compound, case, method, remark, result, experiment
Au(111) in contact with scheelite-structured SrMoO4(001), -, r²SCAN+rVV10 with HSE06 band edges, -, n-SBH 1.71 eV, -
InGa3N4(010) [wurtzite (11-20)]/AlGa3N4(010) [wurtzite (11-20)] interface, -, r²SCAN+rVV10 with HSE06 band edges, -, valence band offset Ev(InGa3N4) − Ev(AlGa3N4) 0.45 eV; conduction band offset Ec(InGa3N4) − Ec(AlGa3N4) -1.10 eV, -
Ag(001) in contact with Al2O3(100) (β-gallia type), -, r²SCAN+rVV10 with HSE06 band edges, -, n-SBH 2.37 eV, "Ag on Al2O3: Schottky barrier for electrons = 2.71 eV (film, 77 K, thermally grown AlOx, 2.5 nm, Fowler-Nordheim tunnelling onset)"
BeSe(100)/RuIn3(100) interface, -, r²SCAN+rVV10 with HSE06 band edges, -, valence band offset Ev(BeSe) − Ev(RuIn3) -1.06 eV; conduction band offset Ec(BeSe) − Ec(RuIn3) 1.72 eV, -
C2/m Ni3Sn4(001) on Pm-3m Ti3AlC(100), -, r²SCAN+rVV10, -, work of interfacial separation 3.22 J/m²; shortest distance across the interface 1.91 Å; Φ(Ni3Sn4) − Φ(Ti3AlC) -0.02 eV, -
a-Al2O3 with a largely disordered RuSr overlayer, -, r²SCAN, a learned potential made the glass; this method failed its lab check, gate electrode EWF 3.364 eV, -
Fm-3m ThN(100) on P63mc CdSe(11-20), -, r²SCAN+rVV10, this method failed a lab check: work of separation, work of interfacial separation 1.36 J/m², -
MgGeAs2(110)/Ge(110) interface, -, HSE, not checked against measurements, valence band offset Ev(MgGeAs2) − Ev(Ge) -0.89 eV; conduction band offset Ec(MgGeAs2) − Ec(Ge) -0.07 eV, -
β-AlGaO3/β-AlIn0.5Ga0.5O3 heterojunction on β-Al1.25In0.25Ga0.5O3(−201), -, a dielectric-dependent hybrid + spin-orbit coupling, -, conduction band offset Ec(β-AlIn0.5Ga0.5O3) − Ec(β-AlGaO3) -0.609 eV; calculated bandgap of β-AlGaO3 6.209 eV; calculated bandgap of β-AlIn0.5Ga0.5O3 5.104 eV, -
I4/mcm TiSb2(101) on P-3m1 CaMg2As2(10-11), -, r²SCAN+rVV10, this method failed a lab check: work of separation, work of interfacial separation 0.67 J/m², -
Ta(110) contact to 1L-α-In2Se3 (tetrahedral In down), -, r²SCAN+rVV10 with HSE06 band edges, "the sheet didn't stay whole; this method failed a lab check: a barrier's change between two contacts, against spectra", n-SBH 0.54 eV; p-SBH 0.997 eV, -
a-Sn0.6Ta0.4O2.2/4H-SiC insulator-semiconductor interface, -, dielectric-dependent PBE0, a learned potential made the glass, calculated insulator band gap 4.433 eV, -
monolayer PtTe2 on NbSe2, -, r²SCAN+rVV10 with HSE06 band edges, "this method failed a lab check: a barrier's change between two contacts, against spectra", n-SBH 0.972 eV; p-SBH -0.321 eV, -
Ba(110) in contact with fluorite-structured CaF2(110), -, r²SCAN+rVV10 with HSE06 band edges, -, n-SBH 1.76 eV, -
Te in place of Si at the interface of MoSi2(110) on Si(111), 1.95×10¹⁴ per cm², HSE, the contact is strongly strained; a lone dopant may differ; an idealized interface; the same calculation in r2SCAN failed its lab check, "energy with respect to the main interfacial site when replacing Si in the silicon interior 1.70 eV; energy difference ΔE (substitutional site in the 3rd Si atomic plane minus main interfacial site) 1.79 eV; ΔE_site (Si-substitutional, at interface, main interface site = 0) 0.06 eV; relative energy E_rel at the silicon site in the 1st atomic plane of MoSi2 (main interface site taken as zero) 0.00 eV; E(Si site, bulk MoSi2) − E(main interface site) 3.45 eV", -
H-terminated diamond(100)/WP2 interface, -, r²SCAN with HSE06 band edges, this method failed its lab check, n-SBH 4.89 eV; p-SBH 0.41 eV, -